Calculated properties

## Nb4N3 (I4/mmm), vacancy-mediated migration of Fe, substitutional on the Nb site, paired with V_Nb
PBEsol on r2SCAN geometries results
remark: not checked against measurements; activation energies built on it missed their lab check
migration energy in the (001) plane: 3.16 eV
upper bound on the migration barrier for three-dimensional diffusion: 3.19 eV
energy of the highest solute–vacancy exchange transition state above the lowest-energy solute–vacancy pair: 1.18 eV

## a-In-Ga-O (cation ratio In:Ga = 3:1), Ga atom (bonded to 4 O; 3.81 Å from the defect) at an O vacancy (charge +2; the missing O was bonded to 3 In and 1 Ga; nearest metals In at 2.2 Å, Ga at 2.2 Å, In at 2.3 Å, In at 2.5 Å and In at 3.3 Å)
LAK on r2SCAN geometries results
remark: such values missed their lab check; a learned potential made the glass; the structure isn't a minimum in HSE06
NQCC C_Q for Ga-71: 13.3 MHz

## cubic Y2O3, Sb_Y, 6-fold O-coordinated Y site, mean distance 2.28 Å, total magnetic moment 0 μB for q = +2 and 1 μB for q = +1
HISS results
remark: one charge is never the lowest (negative U); such values missed their lab check
energy released on relaxing charge state +2 from the equilibrium geometry of charge state +1 to its own: 2.03 eV
S_HR in charge state +2, from the geometry of charge state +1: 33
1D effective phonon energy ħΩ, charge +2, +2/+1 CCD: 60 meV
energy released on relaxing charge state +1 from the equilibrium geometry of charge state +2 to its own: 1.33 eV
S_HR in charge state +1, from the geometry of charge state +2: 27
1D effective phonon energy ħΩ, charge +1, +2/+1 CCD: 45 meV

## single Ru adatom at a close-packed step of Ag(100)
transition-state theory on PBEsol with r2SCAN+rVV10's prefactor results
remark: the same calculation in r2SCAN+rVV10 missed its lab check on barriers; the adatom is metastable, as it's lower once it enters or rearranges the surface
k_terrace per path for hopping (T = 25 °C): 6e-05 s⁻¹
k_terrace per path for hopping (T = 100 °C): 0.14 s⁻¹
k_terrace per path for hopping (T = 250 °C): 1000 s⁻¹
k_terrace per path for hopping (T = 400 °C): 140000 s⁻¹

## cubic SrTiO3 (Pm-3m) doped with Mo on 12.5% of the Ti sites (2.1×10²¹ cm⁻³), neutral dopants in a periodic supercell, undoped r2SCAN lattice parameters, without SOC
TASK on r2SCAN geometries results
remark: not checked against measurements; its carriers are neither clearly free nor bound
doping-induced valence-band-edge shift ΔE_v for the lowest split component (minority spin): -0.237 eV
lowest E_v sublevel spectral weight (minority spin): 22 %
change in energy with doping of the next-to-lowest level split from the top of the valence band, for minority spin: -0.088 eV
VBM spectral weight in the second lowest of its split levels (minority spin): 78 %

## a-In-Ga-O (cation ratio In:Ga = 1:2), Ga atom (bonded to 4 O at 1.82 to 1.93 Å), melt-quench model no. 6, without defects
DFT-r2SCAN results
remark: such values missed their lab check; a learned potential made the glass
NQCC C_Q for Ga-71: 24.4 MHz
quadrupolar asymmetry parameter η_Q: 0.66

## bare rutile SnO2(110), ordered monolayer of the thiol C11H24OS (R-SH → RS* + H*, R = 11-hydroxyundecyl, H* on a surface anion)
optB88-vdW on rev-vdW-DF2 geometries results
remark: this kind of calculation missed its lab check; sensitive to the slab's thickness
surface density that minimises the energy per adsorbed molecule (2.33, 3.11 and 4.66 compared): 2.33 molecules/nm²

## HfO2 (Pca21), La on Hf's site next to interstitial H, charge +1, spin 1/2, about C1 symmetry, nucleus: O with 1 O at 2.07 Å and 4 Hf at 2.21 to 2.29 Å, 2.07 Å from the atom with the most spin
PBEsol on HSE06 geometries results
remark: a lower, rearranged state exists; the electron may be partly the host's own
¹⁷O isotropic hyperfine coupling constant: -46.9 MHz
¹⁷O anisotropic hfi parameter (A∥ − a)/2: -55.8 MHz
quadrupolar coupling constant χ of oxygen-17: -5.11 MHz
∫(ρ↑ − ρ↓) dV over the atom's Voronoi cell: 0.351 electrons

## a-SiO2 (4.1 OH/nm²), reaction O-H* + O-Al(OH)2* → (O)2Al(OH)* + H2O (condensation; following O-H* + AlMe3 → O-AlMe2* + CH4 and then O-AlMe2* + H2O → O-AlMe(OH)* + CH4 and then O-AlMe(OH)* + H2O → O-Al(OH)2* + CH4; the grafted Al is bonded to one O and one OH of the surface), 1.45 nm² surface cell
transition-state theory on HSE06-D3(BJ)//r2SCAN+rVV10 results
remark: not checked against measurements; one patch of a glass that a learned potential made; the products lie above the transition state
log10 of the barrier-crossing rate constant (k in s⁻¹) at 100 °C: 5.3
log10 of the barrier-crossing rate constant (k in s⁻¹) at 200 °C: 6.8
log10 of the barrier-crossing rate constant (k in s⁻¹) at 300 °C: 7.8
log10 of the barrier-crossing rate constant (k in s⁻¹) at 400 °C: 8.5

## gas-phase conversion of Si(OCH3)4 to SiCl(OCH3)3 via protonolysis by HCl with release of CH3OH
PW6B95-D3(BJ) on a saddle from the learned potential OrbMol-v2 results
remark: not checked against measurements; DFT didn't confirm this saddle
relative electronic energy ΔE of the singlet TS (separated reactants as zero): 48.2 kJ mol⁻¹

## amorphous mixed oxide of indium, gallium and zinc in the atomic proportions 3:1:1, O atom (bonded to 3 In and 1 Zn; 3.37 Å from the defect) at an O vacancy (charge +2; the missing O was bonded to 3 In and 1 Zn; nearest metals In at 2.2 Å, In at 2.4 Å, Zn at 2.7 Å, In at 2.7 Å and Zn at 2.9 Å)
LAK on r2SCAN geometries results
remark: such values missed their lab check; a learned potential made the glass
¹⁷O quadrupole coupling C_Q (eQV_zz/h): 1.59 MHz

## NiSi2 (Fm-3m), Fe_Ni, element-rich limits at μ_i = μ_i(pure element) or where a vacancy formation energy reaches zero, other compounds neglected
RPBE on r2SCAN geometries results
remark: not checked against measurements
dissolution energy of Fe from bulk Fe (Ni-rich): -0.53 eV
dissolution energy of Fe from bulk Fe (Si-rich): -1.47 eV

## dissociation of adsorbed CH3CH(CH3)O into adsorbed CH3CHCH3 and O on Si/Ti-terminated C54 TiSi2(131) (a < b < c setting)
harmonic transition-state theory on optB88-vdW//rev-vdW-DF2 results
remark: the same calculation in rev-vdW-DF2 missed its lab check on barriers
log10 of the forward rate coefficient in s⁻¹ at 200 °C: 3.0
log10 of the forward rate coefficient in s⁻¹ at 300 °C: 4.8
log10 of the forward rate coefficient in s⁻¹ at 400 °C: 6.0
log10 k_b (s⁻¹ per site, unit coverages) at 300 °C: -2.5

## gaseous GeH2(OH), name: dihydrido(hydroxo)germanium
G0W0@ωB97X-D3(BJ)//ωB97X-D3(BJ) results
remark: not checked against measurements
electron binding energy of occupied level 7, numbered downward from the highest with degenerate levels taken together: 16.1 eV
electron binding energy of occupied level 8, numbered downward from the highest with degenerate levels taken together: 18.5 eV
electron binding energy of occupied level 9, numbered downward from the highest with degenerate levels taken together: 18.9 eV
electron binding energy of occupied level 10, numbered downward from the highest with degenerate levels taken together: 30.8 eV

## amorphous InGaZnO4 with a surface OH density of 6.9 nm⁻², band of the O-H stretch of weakly hydrogen-bonded OH bonded to Ga and In (one mode per cell) at the reacting site after the step O-Si(SiCl3)Cl2* + H2O → O-Si(SiCl3)Cl(OH)* + HCl (earlier: Si2Cl6 binds at O-H and loses Cl as HCl; SiCl3 = trichlorosilyl), 1.2 nm² supercell
r2SCAN+rVV10 results
remark: such values missed their lab check in r2SCAN+rVV10; one small patch, and a learned potential made the glass; the product may have lower forms
ν̃_harm: 3716 cm^-1
harmonic frequency with H replaced by D: 2704 cm^-1

## H interstitial in amorphous In-Ta-O (In:Ta = 5:1)
HISS results
remark: a learned potential made the glass; not checked against measurements; some of its traps are shallow in r2SCAN, and may ionise in a larger cell
site-to-site standard deviation of the energy difference between the OH configuration with two adjacent trapped electrons and the hydride configuration (q = -1): 0.48 eV

## reaction Ir(EtCp)(cod)* → Ir(cyclo[CCH2CH2CHCHCH2CH2CH])(EtCp)* + H* on Ir(211) precovered with 7.7 O per nm², 1.82 nm² cell, cod: 1,5-cyclooctadiene
optB88-vdW//rev-vdW-DF2 results
remark: the same calculation in rev-vdW-DF2 missed its lab check on clean surfaces' barriers; the barrier may be too high, as the path starts above the reactants' lowest state
activation barrier relative to the adsorbed reactant: 2.25 eV

## 4H-SiC (P6_3mc), Ga_C, 4H, on C(h), q = 0, 2S = 1, n_def = 1 × 10^20 cm^-3, directional average
r2SCAN + T-matrix and Boltzmann transport results
remark: this method missed its lab check; leaves out scattering by the defect's spin or reorientation; rough, as its electronic state depends on the k-points
phonon thermal conductivity at 300 K with the defect's mass mismatch but unchanged force constants: 206 W/m·K
lattice thermal conductivity κ_L at 300 K including only the force-constant perturbation of the defect: 155 W/m·K

## amorphous mixed oxide of indium, gallium and zinc in the atomic proportions 2:3:1, O atom (bonded to 1 In and 2 Ga at 1.84 to 2.10 Å) (the higher in coupling of 2 such), melt-quench model no. 4, without defects
DFT-r2SCAN results
remark: such values missed their lab check; a learned potential made the glass
¹⁷O quadrupole coupling C_Q (eQV_zz/h): 4.60 MHz
quadrupolar asymmetry parameter η_Q: 0.38

## CHOH adsorbed on Ru(0001) precovered with 1.3 dmbd per nm², 1.59 nm² cell, dmbd: 2,3-dimethylbutadiene
RPBE//rev-vdW-DF2 results
remark: the same calculation in rev-vdW-DF2 missed its lab check on clean surfaces; an adsorbed state may be short-lived
E_f [CH4(g)/H2O(g)/H2(g) reference]: 2.08 eV

## alpha-quartz GeO2 (P3_121), nearest-neighbor N_O–H_i pair, charge +1, spin 1/2, about C1 symmetry, nucleus: Ge with 3 O at 1.71 to 1.73 Å and 1 N at 1.91 Å, 1.91 Å from the atom with the most spin, mean of 2 alike
r2SCAN on HSE06 geometries results
nuclear quadrupole coupling constant C_Q of ⁷³Ge: -39.3 MHz
∫(ρ↑ − ρ↓) dV over the atom's Voronoi cell: -0.009 electrons

## second intermediate in the aqueous cleavage of the Si-Si bond of SiH(OH)-SiH2 in the ring SiH(OH)(SiH2)5 (a cluster model of amorphous silicon) by HF, 3 further explicit waters, etchant at 1 mol/L, associative path; at this point: with the bond broken and a new group on the center
ωB97M-V/SMD//B3LYP-D4 results
IAO partial charge of the central Si: 1.28 e
net atomic charge of the leaving Si from IAO population analysis: -0.28 e
WBI of the newly formed Si–F bond: 0.60

## Ge, B_i, charge state -1, free-carrier scattering neglected, defect concentration 1 × 10²⁰ cm⁻³, T = 300 K, RTA
HSE06 (partly with r2SCAN force constants) + T-matrix and Boltzmann transport results
remark: the same calculation in r2SCAN missed its lab check on dopants that give free carriers; rough, as its electronic state depends on the k-points
phonon frequency at 50% thermal conductivity accumulation: 0.86 THz
MFP at the 50% point of the phonon thermal conductivity accumulation function: 980 nm

## additional H atom in a-Ta36Si14N50, average over structural realizations
DFT-r2SCAN results
remark: not checked against measurements; a cell of the glass isn't fully settled; the settled glass's own saddles weren't calculated, which makes the barrier unsure; a learned potential made the glass
zero-point correction to the activation energy of permeation from H2 gas: 0.06 eV
ZPVE correction to the diffusion activation energy: -0.04 eV

## surface reaction CoCl2(ads) → CoCl(ads) + Cl(ads) on Al/Co-terminated CoAl(110) initially covered with C2H5 at 5.5 per nm², 0.91 nm² surface supercell
harmonic transition-state theory on RPBE//rev-vdW-DF2 results
remark: the saddle has no imaginary mode on a rigid slab; the layer rearranges into a higher form than its reference, and a lower one may exist; the search may have missed a lower arrangement of the layer
log10 of the reactive uptake coefficient at 300 °C, excluding site blocking by the layer: -4.4

## a bilayer of PtSSe (S-Pt-Se from the bottom) on GaS in AbbA CaB stacking, sites lettered from the bottom, anions in capitals, strained to a common lattice
rev-vdW-DF2 results
remark: not checked against measurements; sensitive to the choice of valence shells
stacking energy relative to AbbA BcA: 4.62 meV per unit cell
interlayer distance between facing atomic planes: 2.968 Å

## C on O's site near the interface of amorphous SiO2 on amorphous InGaZnO4, 2.5 Å into the amorphous InGaZnO4 from interface 2
DFT-r2SCAN results
remark: one site in one model; a metastable level in HSE06; the glass itself may hold the carrier; includes a wider rearrangement of the stack; its depth differs with its charge; the same calculation in HSE06 missed its lab check
E_t − E_v (+1/0), a-InGaZnO4: 1.39 eV
E_t − E_v (-1/-2), a-InGaZnO4: 1.03 eV

## CO2 on Al-terminated RuAl(100) with a preadsorbed CO density of 11.2 × 10¹⁴ cm⁻², 1.07 nm² surface supercell
rev-vdW-DF2 results
remark: an adsorbed state may be short-lived
adsorbate O–C bond length: 1.17 Å

## hydroxylated anatase TiO2(001), with 4.7 terminal OH per nm², reaction O-Ti(OMe)3* + H2O → O-Ti(OH)(OMe)2* + MeOH (co-reactant's ligand exchange; following O-H* + Ti(OMe)4 → O-Ti(OMe)3* + MeOH; the grafted Ti is bonded to one O and one OH of the surface), 1.28 nm² cell
r2SCAN+rVV10 results
remark: this method missed its lab check on barriers; a higher saddle may lie on the way; the barrier may be largely the molecule's release from another site; the saddle covers only a later part of the step; the saddle covers only part of the step
reverse barrier height with respect to the products in their adsorbed state: 0.01 eV

## isolated slab with 8 metal-atom layers built from bulk ferroelectric Pca21 ZrO2 in the (011) orientation, polar axis ∥ c, biaxial strain ε = -3%, uncapped
r2SCAN+rVV10 results
remark: not checked against measurements; it may have no barrier to the lower form; only metastable
avg. bond length (cation layer no. 1 from the +P surface): 2.039 Å
avg. bond length (cation layer no. 2 from the +P surface): 2.112 Å
avg. bond length (cation layer no. 3 from the +P surface): 2.107 Å
avg. bond length (cation layer no. 4 from the +P surface): 2.123 Å
avg. bond length (cation layer no. 5 from the +P surface): 2.120 Å
avg. bond length (cation layer no. 6 from the +P surface): 2.124 Å

## amorphous mixed oxide of indium, gallium and zinc in the atomic proportions 3:2:1, O atom (bonded to 3 In and 1 Ga; to 2 In and 1 Ga without the defect; 2.60 Å from the defect) at an O vacancy holding one H (charge -1; as H on metal; the missing O was bonded to 2 In and 1 Ga; nearest metals Ga at 1.7 Å, In at 1.8 Å, In at 2.2 Å, Ga at 3.1 Å and Ga at 3.4 Å)
DFT-r2SCAN results
remark: such values missed their lab check; a learned potential made the glass; it may ionize in a larger cell; metals trap two of the electrons, and in HSE06 such forms are almost never as stable as charge +1
¹⁷O quadrupole coupling C_Q (eQV_zz/h): 3.52 MHz
quadrupolar asymmetry parameter η_Q: 0.50

## interstitial C near the polar-face SiO2/4H-SiC interfaces, model 3, distance 0.6 Å into a-SiO2 from interface 2 with C-face 4H-SiC (000-1), bonding: 1 C + 1 O (q = +2), 1 C + 1 H + 1 O + 1 Si (q = -2)
HISS results
remark: one site in one model; includes a wider rearrangement of the stack; the defect moves or rebonds away from this site; the same calculation in HSE06 missed its lab check
effective correlation energy U_eff at charge state 0: 3.36 eV
effective correlation energy U_eff at charge state -1: -0.32 eV